Within r²SCAN, CdAl4Sb4O [R3m] is found to have a calculated minimum direct band gap of 0.253 eV.
tetragonal Cr1 Ir9 V2 [P4/mmm, tetragonal] was studied in HSE12, where its net spin moment equals 0.19 μB per atom.